compound & case & theory & remark & Fermi level, counted upwards from the conduction band minimum, at which the ion takes two electrons and parts into a neutral O vacancy and a distant ion (charge +1) [eV] \\
\hline
amorphous InGaZnO4 with one O atom replaced by F & O site originally coordinated by Ga (1.82 Å), Zn (2.01 Å) and In (2.11 Å) & HSE06 hybrid DFT & a learned potential made the glass; not checked against measurements; one site in one model; includes a lasting rearrangement of the glass & 0.33 \\
Cl_O defect in a-In-Ga-Zn-O with a cation ratio of In:Ga:Zn = 2:1:1 & O site, first shell in the undefected cell: 2 Zn at 1.99, 2.02 Å + 2 In at 2.15, 2.17 Å & HSE06 (relaxed in HSE06) & a learned potential made the glass; not checked against measurements; one site in one model & 0.17 \\
amorphous Ga2O3 with one O atom replaced by Cl & averaged over sites & HISS & a learned potential made the glass; not checked against measurements & -0.75 \\
Cl on O's site in amorphous Ga-Zn oxide (Ga:Zn = 2:1) & at an O site originally bonded to Ga at 1.94 Å, Zn at 1.97 Å, Zn at 1.98 Å, Ga at 2.13 Å & HSE06 (relaxed in HSE06) & a learned potential made the glass; not checked against measurements; one site in one model & -0.11 \\
F_O defect in a-In-Ga-Zn-O with a cation ratio of In:Ga:Zn = 1:3:2 & parent site O, CN = 4: Ga (1.82 Å), Zn (1.99, 2.00, 2.02 Å) & r2SCAN meta-GGA & a learned potential made the glass; not checked against measurements; one site in one model & 0.52 \\
F_O in amorphous In-Ga oxide (In:Ga = 1:5) & averaged over sites & HSE06 (relaxed in HSE06) & a learned potential made the glass; not checked against measurements & 0.36 \\
Cl_O defect in a-In-Ga-Zn-O with a cation ratio of In:Ga:Zn = 1:1:2 & former O site (originally 3 × Zn at 1.93/2.01/2.11 Å, 1 × In at 2.08 Å) & r2SCAN meta-GGA & a learned potential made the glass; not checked against measurements; one site in one model; includes a lasting rearrangement of the glass & 0.59 \\
Cl_O defect in a-In-Ga-Zn-O with a cation ratio of In:Ga:Zn = 1:4:1 & averaged over sites & HISS & a learned potential made the glass; not checked against measurements; the sites that gave a value needn't be typical; some of the neutral vacancies are shallow in r2SCAN, and may ionise in a larger cell & -0.03 \\
F_O in amorphous In-Zn oxide (In:Zn = 1:2) & at an O site originally bonded to Zn at 1.95 Å, In at 2.15 Å, In at 2.23 Å, Zn at 2.46 Å, In at 2.48 Å & HSE06 hybrid DFT & a learned potential made the glass; not checked against measurements; one site in one model & 1.24 \\
Cl_O defect in a-In-Ga-Zn-O with a cation ratio of In:Ga:Zn = 2:1:2 & O site, first shell in the undefected cell: 2 Zn at 2.03, 2.08 Å + 2 In at 2.11, 2.25 Å & HISS & a learned potential made the glass; not checked against measurements; one site in one model; a lower form exists; includes a lasting rearrangement of the glass & 0.33 \\